First-principles data

formula, space group, method, E_f [eV/atom], lab value
BiFePaO5, C2/c, r2SCAN+U, -2.38, -
InSb-IV, Cmcm, r2SCAN+rVV10, -0.07, "InSb (cubic, F-43m): formation enthalpy = -30.5 kJ/mol (298 K)"
Ga4 Ru4 Sr3, I4̄3m, r²SCAN, -0.34, -
Ag4 Ba5 Sr1, C2/m, r²SCAN, -0.17, -
Cd1 Lu1 Rb1 Te3, Cmcm, r2SCAN+rVV10, -1.21, -
Zr3NiPd2Zn3, P-62m, r²SCAN, -0.53, -
NaSi2P3, C2, r²SCAN, -0.37, -
Ca3 In1 Pd8, R3m, r²SCAN, -0.64, -
Co2 Ni1 Ti1, P4/mmm, r²SCAN, -0.27, -
beta-Ba₃Ge₄, -, r²SCAN, -0.69, -
Br4 K1 Tl1, Pnna, r2SCAN+rVV10, -1.07, -
Cu1 Ge5 O14 Pb3, C2/c, r2SCAN+U, -1.70, -
Cu1 Pt6 Zn5, Immm, r²SCAN, -0.57, -
Au1 Ga1 Pd2, P4/mmm, r²SCAN, -0.47, -
Br8 Li2 Na1 Np1, P1̄, r2SCAN+U, -1.47, -
ScAu2Sn, Fm-3m, r²SCAN, -0.57, -
CsCeSnS4, P21/m, r2SCAN+rVV10, -1.46, -
Sb1 Ta1 Ti2, P4/mmm, r²SCAN, -0.35, -
C₁₂H₁₁N₃O₃, P1̄, r2SCAN+rVV10, -0.12, -
Be1 O4 Pb1 Si1, Cm, r²SCAN, -2.54, -
Mg1 Pd2 Sc1, P4/mmm, r²SCAN, -0.83, -
Hf6 In1 Ti1, P4/mmm, r²SCAN, -0.05, -
F7 Pd1 Y1, P2₁/c, r²SCAN, -2.79, -
Sb1 Sc3, Pmmn, r²SCAN, -0.57, -